Within transition-state theory on rev-vdW-DF2//r²SCAN+rVV10, the reaction HfI4 → HfI3* + I* at a full inhibitor layer of pyridine (bound by pyridine → pyridine*; 2.5 per nm²) on clean ruthenium (0001) surface (1.57 nm² periodic slab, gas held at 10 Pa) (remark: not checked against measurements; from a constrained structure, not a true saddle; the inhibitors move aside, over an unknown barrier; with estimated vibrations) is found to have a decadic logarithm of the reverse reaction rate constant, k in s⁻¹, at 250 °C of 11.9 and a log10 of the site-normalized forward reaction rate in s⁻¹ at 250 °C, treating the reaction as irreversible of 3.9. Within transition-state theory on ωB97M-V//r²SCAN+rVV10, the reaction MoCl5 → MoCl4* + Cl* on hydroxylated monoclinic ZrO2(-111) with 4.5 bridging OH nm⁻² (1.33 nm² periodic slab, gas held at 10 Pa) (remark: r2SCAN+rVV10 missed its lab check on sticking probabilities; an unconfirmed saddle; other bonds change too; the saddle may be that of another motion; with estimated vibrations) is found to have a decadic logarithm of the reverse reaction rate constant, k in s⁻¹, at 250 °C of 5.8. Within transition-state theory on rev-vdW-DF2//r²SCAN+rVV10, the reaction InCp → C5H4In* + H* (by C-H scission; InCp = (cyclopentadienyl)indium) on clean molybdenum (110) surface (1.12 nm² periodic slab, gas held at 10 Pa) (remark: this method missed its lab check on sticking probabilities; a higher saddle may lie on the way; with estimated vibrations) is found to have a decadic logarithm of the reverse reaction rate constant, k in s⁻¹, at 250 °C of 4.9 and a log10 of the reaction probability per surface collision at 250 °C of 0.0. Within transition-state theory on optB88-vdW//r²SCAN+rVV10, the reaction MoCl5 → MoCl4* + Cl* at a full inhibitor layer of bis(dimethylamino)dimethylsilane (bound by SiMe2(NMe2)2 + H* → SiC4H12N* + C2H7N; 1.7 per nm²) on a-HfO2 (6.7 OH/nm²) (1.19 nm² periodic slab, gas held at 10 Pa) (remark: not checked against measurements; a higher saddle may lie on the way; a surface atom is drawn up, over an unknown barrier; an unconfirmed saddle; one patch of a glass that a learned potential made; with estimated vibrations) is found to have a decadic logarithm of the reverse reaction rate constant, k in s⁻¹, at 400 °C of 0.5. The reaction [CH3O]* + Hf(NMe2)4 → NMe2* + [CH3O]Hf(NMe2)3 (Hf(NMe2)4 = tetrakis(dimethylamido)hafnium) at a full inhibitor layer of trimethoxy(propyl)silane (bound by Si(nPr)(OMe)3 → SiC5H13O2* + CH3O*; 1.7 per nm²) on bare (100) face of TiN (1.78 nm² periodic slab, gas held at 10 Pa) was studied in transition-state theory on r²SCAN+rVV10 (remark: not checked against measurements; an unconfirmed saddle; other bonds change too; with estimated vibrations), where its decadic logarithm of the reverse reaction rate constant, k in s⁻¹, at 250 °C equals 5.9. Within transition-state theory on ωB97M-V//r²SCAN+rVV10, the reaction O-H* + PH3 → O-PH2* + H2 on amorphous Al2O3 with 7.2 OH per nm² (1.11 nm² cell, gas at 10 Pa) (remark: r2SCAN+rVV10 missed its lab check on sticking probabilities; one patch of a glass that a learned potential made; other bonds change too; the slab has a lower form) is found to have a decadic logarithm of the reverse reaction rate constant, k in s⁻¹, at 250 °C of -10.9 and a log10 of the reaction probability per surface collision at 250 °C of -23.4. The reaction MoO2Cl2 → MoO2Cl* + Cl* at a full inhibitor layer of (dimethylamino)trimethylsilane (bound by SiMe3(NMe2) → SiC5H14N* + ½ H2; 2.0 per nm²) on clean tungsten (110) surface (1.48 nm² periodic slab, gas held at 10 Pa) was studied in transition-state theory on optB88-vdW//r²SCAN+rVV10 (remark: not checked against measurements; with estimated vibrations), where its decadic logarithm of the reverse reaction rate constant, k in s⁻¹, at 400 °C equals 11.5 and its log10 of the reaction probability per surface collision at 400 °C equals 0.0. The reaction O-H* + Ru(PhEt)(Et-chd) → O-Ru(PhEt)(Et-chd·H)* (Ru(PhEt)(Et-chd) = (1-ethyl-1,4-cyclohexadiene)(ethylbenzene)ruthenium) at a full inhibitor layer of (dimethylamino)trimethylsilane (bound by SiMe3(NMe2) + H* → SiC3H9* + C2H7N; 0.7 per nm²) on methylated amorphous SiO2 with 2.8 Si-CH3/nm² and 1.4 OH/nm² (model of SiOCH) (1.45 nm² periodic slab, gas held at 10 Pa) was studied in transition-state theory on rev-vdW-DF2//r²SCAN+rVV10 (remark: not checked against measurements; a spectator ligand has slipped on or left its metal; one patch of a glass that a learned potential made; the slab may have a lower form; with estimated vibrations), where its decadic logarithm of the reverse reaction rate constant, k in s⁻¹, at 250 °C equals 0.8.